First-principles data

Q: What does SevenNet-0 (machine-learned potential) give for Sr2Ba2IrRhO8 (space group Amm2) (remark: doubtful: the cell and its end members may not have kept one structure)?
A: The ΔE_mix vs. I4mm SrBaRhO4 and I4mm SrBaIrO4 is -13.93 meV atom⁻¹.